CuAl2-type Ta<sub>2</sub>Ni (I4/mcm), As<sub>Ni</sub>, 1 in 8 / SevenNet-l3i5 (machine-learned potential) / substitutional energy -0.51 eV
Sc<sub>2</sub>Pd<sub>2</sub>Ag intermetallic (P4/mbm), Ni<sub>Pd</sub>, 1 in 12 / DFT-r2SCAN / substitutional energy 0.78 eV
SrCu<sub>2</sub>O<sub>3</sub> (strontium copper oxide) (Cmmm), N<sub>O</sub> (3-fold site), 1 in 18 / SevenNet-0 (machine-learned potential) / substitutional energy 3.34 eV
In<sub>5</sub>GaP<sub>2</sub>Sb<sub>4</sub> (Pmm2), Cd<sub>In</sub> (site 4 of 5), 1 in 10 / r2SCAN+D3(BJ) (remark: doubtful: it includes the strain energy of another functional's geometry) / substitutional energy 0.58 eV
sulvanite-type copper tantalum telluride, Se<sub>Te</sub>, 1 in 16 / DFT-PBEsol / substitutional energy -0.50 eV
NbAuAl intermetallic (P-6m2), Ge<sub>Al</sub>, 1 in 12 / DFT-HSE06 (remark: doubtful: it includes the strain energy of another functional's geometry) / substitutional energy 0.53 eV
Ca2Ag4Al5 (Fmmm), Sn substituting for Al (site 3 of 3), 1 in 15 / DFT-PBEsol / substitutional energy 0.16 eV
chalcopyrite-type zinc germanium phosphide, Rh<sub>Ge</sub>, 1 in 10 / rVV10 (remark: doubtful: it includes the strain energy of another functional's geometry) / substitutional energy 0.69 eV
Zr<sub>3</sub>S<sub>2</sub>Se<sub>4</sub> (P3m1), N<sub>Se</sub> (site 4 of 4), 1 in 16 / rVV10 / substitutional energy 1.03 eV
KNbO3 (Pm), Zr substituting for K, 1 in 6 / DFT-HSE06 (remark: doubtful: it includes the strain energy of another functional's geometry) / substitutional energy 0.47 eV
MgV<sub>2</sub>O<sub>4</sub> (magnesium vanadium oxide) (P3m1), Mn<sub>V</sub> (site 6 of 6), 1 in 12 / DFT-PBEsol / substitutional energy 0.74 eV
BaSr<sub>3</sub>O<sub>4</sub> (barium strontium oxide) (Cmmm), Y<sub>Ba</sub>, 1 in 4 / DFT-r2SCAN / substitutional energy -0.96 eV